r²SCAN run on CuGdGe [P63/mmc] finished: Gd-site Vzz = -2.24 ×10²¹ V/m², η of the EFG at Gd = 0.00, absolute value of the nuclear quadrupole coupling constant of gadolinium = 68.8 MHz, highest ν_NQR(Gd) = 34.4 MHz, Cu-site Vzz = 7.49 ×10²¹ V/m², η of the EFG at Cu = 0.00
r²SCAN run on BiPt2Sc2 [P4/mbm] finished: Sc-site Vzz = 4.31 ×10²¹ V/m², η of the EFG at Sc = 0.45, absolute value of the nuclear quadrupole coupling constant of scandium = 22.9 MHz, highest ν_NQR(Sc) = 4.81 MHz, Bi-site Vzz = 7.87 ×10²¹ V/m², η of the EFG at Bi = 0.00
r²SCAN run on kurgantaite (SrCaB5O9Cl·H2O) finished: Sr-site Vzz = 10.3 ×10²¹ V/m², η of the EFG at Sr = 0.64, absolute value of the nuclear quadrupole coupling constant of strontium = 75.8 MHz, highest ν_NQR(Sr) = 12.2 MHz, Ca-site Vzz = -1.58 ×10²¹ V/m², η of the EFG at Ca = 0.56
r²SCAN run on SrPt2SnGe [P4/nmm] finished: Ge-site Vzz = -3.51 ×10²¹ V/m², η of the EFG at Ge = 0.00, absolute value of the nuclear quadrupole coupling constant of germanium = 16.6 MHz, highest ν_NQR(Ge) = 2.77 MHz